Calculated properties

Ir$_{2}$Tc [Cmcm, no. 63] (wavelength: 633, thickness: 10) was studied in r²SCAN, where its yellowness b* equals -3, its chroma C* equals 3, its share of sunlight that a flat surface absorbs equals 31 %, its transmittance of daylight through a film 10 nm thick equals 9 %, its width of the hyperbolic range of photon energy equals 0.00 eV and its contrast of the reflectance between polarisations at 633 nm equals 10 points.
ScKSeS [R$\bar{3}$m, no. 166] was studied in r²SCAN+rVV10, where its energy above competing phases equals 7 meV/atom and its cohesive energy equals 4.69 eV/atom.
FeNi3N [Pm-3m] was studied in r²SCAN, where its formation energy equals 0.07 eV/atom.
molybdenum diphosphide (MoP$_{2}$) [P6$_{3}$/mmc, no. 194] was studied in r²SCAN, where its density equals 5.31 g/cm³, its energy above competing phases equals 32 meV/atom and its cohesive energy equals 4.66 eV/atom.
MgSnGeO5 [C2/c] was studied in HSE, where its theoretical least direct gap equals 4.54 eV, its density equals 4.77 g/cm³ and its energy above competing phases equals 44 meV/atom.
K2TiS3 [C2/c, no. 15] was studied in r²SCAN+rVV10, where its volume equals 25.9 Å³/atom.
lambda-tantalum(V) oxide was studied in r²SCAN, where its electronic permittivity equals 5.31. In the lab, Ta2O5 (phase not stated) shows an electronic permittivity of 4.84 (refractive index squared).
Within r²SCAN, MoNbCsO$_{6}$ [Ima2, no. 46] is found to have a magnetic moment of 0.00 μB/atom.
Within HSE, AgLaO$_{2}$ [I4$_{1}$/amd, no. 141] is found to have a theoretical band gap of 1.52 eV.
NpLa$_{3}$O$_{8}$ [C2/c, no. 15] was studied in r²SCAN, where its volume equals 14.8 Å³/atom.
Within time-dependent LDA, BeS$_{2}$ [I$\bar{4}$2d, no. 122] is found to have a main peak of electron energy loss by TDDFT of 20.5 eV.
HgTi$_{3}$N [Pm$\bar{3}$m, no. 221] was studied in r²SCAN, where its volume equals 14.4 Å³/atom.
Li2HgSeI2 [Cmc21] was studied in r²SCAN+rVV10, where its theoretical band gap equals 3.23 eV.
ScHICl [Cmc2$_{1}$, no. 36] was studied in HSE06+D3, where its volume equals 19.3 Å³/atom.
Within r²SCAN, from the Fermi surface, AlZr$_{3}$N [Cmcm, no. 63] is found to have a mean plasma frequency of 3.70 eV.
CrLaF$_{6}$ [R$\bar{3}$, no. 148] was studied in r²SCAN (remark: the magnetic order is undecided), where its magnetic moment equals 0.38 μB/atom.